First-principles data

## B2 YAl (110) surface, thickness t = 10.1 Å
PBEsol results
workfunction: 3.33 eV

## Fe3PtPd2 in Pmmm, (110) surface, 6.5 Å film
HSE06 results
workfunction: 4.64 eV